Computed values

[r²SCAN+rVV10] AuSn2Sb2 (P-3m1), at 2 GPa: density of states within about 0.2 eV of the Fermi energy = 0.481 states/eV per atom
[GGA-PBEsol] FeNiB (Ima2): density of states within about 0.2 eV of the Fermi energy = 0.792 states/eV per atom, spin polarization near the Fermi level = -33.90 %, highest spin magnetic moment among all atomic sites = 1.814 μB
[r²SCAN+rVV10] GeSi2C2 (R3m): density of states within about 0.2 eV of the Fermi energy = 0.173 states/eV per atom
[GGA-PBEsol] SrTl2 (P63/mmc), at the lattice parameters of BaTl2: density of states within about 0.2 eV of the Fermi energy = 0.339 states/eV per atom
[r2SCAN meta-GGA] C15 MgCu2: density of states within about 0.2 eV of the Fermi energy = 0.398 states/eV per atom
[rSCAN] Co2NiIn (I4/mmm): density of states within about 0.2 eV of the Fermi energy = 0.774 states/eV per atom, mean magnitude of the group velocity on the Fermi surface = 3.519 10⁵ m/s, spin polarization near the Fermi level = -56.81 %, highest spin magnetic moment among all atomic sites = 1.839 μB
[rSCAN] AuCu3-type LuGa3: density of states within about 0.2 eV of the Fermi energy = 0.358 states/eV per atom, mean magnitude of the group velocity on the Fermi surface = 8.280 10⁵ m/s
[DFT-LDA] CoAuCu2Sn4 (P3m1), at p = 4.5 GPa: density of states within about 0.2 eV of the Fermi energy = 0.373 states/eV per atom
[optB88-vdW] TaTiRu2Rh2Co2 (Pmmm), -1.2% biaxial strain in the (001) plane: density of states within about 0.2 eV of the Fermi energy = 1.024 states/eV per atom
[DFT-LDA] vanadium nitride (VN) (P63/mmc), -2% equibiaxial strain in (0001): density of states within about 0.2 eV of the Fermi energy = 0.358 states/eV per atom, mean magnitude of the group velocity on the Fermi surface = 3.113 10⁵ m/s, E(ε) − E(0) = 14.69 meV/atom, mean in-plane stress σ∥ (positive = tensile) = -15.66 GPa
[GGA-PBE] Sr2CrReO6 (Fm-3m) (remark: doubtful): density of states within about 0.2 eV of the Fermi energy = 0.237 states/eV per atom, spin polarization near the Fermi level = -99.92 %, highest spin magnetic moment among all atomic sites = 2.227 μB
[revTPSS] tantalum dioxide (TaO2) (I41/amd), at the lattice parameters of TiO2: density of states within about 0.2 eV of the Fermi energy = 0.208 states/eV per atom
[r2SCAN meta-GGA] HfTaC2 (R-3m): density of states within about 0.2 eV of the Fermi energy = 0.199 states/eV per atom
[GGA-PBEsol] molybdenum disulphide (MoS2), two-dimensional crystal: density of states within about 0.2 eV of the Fermi energy = 0.421 states/eV per atom, average in-plane Young's modulus Y2D = 106.0 N/m
[rev-vdW-DF2] VReTe4 (P-6m2), at the lattice parameters of MoReTe4: density of states within about 0.2 eV of the Fermi energy = 0.695 states/eV per atom, spin polarization near the Fermi level = -21.88 %, highest spin magnetic moment among all atomic sites = 0.754 μB
[r²SCAN+D3(BJ)] HfNbSe4 (P2/m), at p = 2 GPa: density of states within about 0.2 eV of the Fermi energy = 0.393 states/eV per atom